Simulation summary

formula	symmetry	theory	remark	ΔEf [eV per atom]
VW2Cr3	P4/mmm	HSE	doubtful: it includes the strain energy of another functional's geometry	0.4